Calculated properties

rutile HfO2 (space group No. 136) | revPBE (remark: doubtful: it includes the strain energy of another functional's geometry) | energy relative to the fluorite structure: -77.59 meV/atom